First-principles data

r²SCAN+rVV10 predicts that Ta(NtBu)(NEt2)3 adsorbed on bare Pt(111) (molecular adsorption, coverage 0.60 nm⁻²) has a shortest bond from adsorbate Ta to surface Pt of 2.77 Å, a shortest bond from adsorbate N to surface Pt of 2.10 Å, a largest change in Ta-N bond length on adsorption of 0.353 Å, a largest change in C-N bond length on adsorption of 0.028 Å and a largest change in C-H bond length on adsorption of 0.015 Å.